{"compound": "ZrBrCl", "space_group": "P-6m2", "system": "temperature: 300", "method": "Boltzmann equation in PET-MAD (on a structure that the potential relaxed and DFT didn't)", "phonon MFP at 50% of cumulative κL at 300 K from the Boltzmann transport equation with an MLIP [nm]": 69.9}
{"compound": "NaCaBi", "space_group": "Pnma", "system": "temperature: 300", "method": "Boltzmann equation in PET-MAD (on a structure that the potential relaxed and DFT didn't)", "phonon MFP at 50% of cumulative κL at 300 K from the Boltzmann transport equation with an MLIP [nm]": 11.4}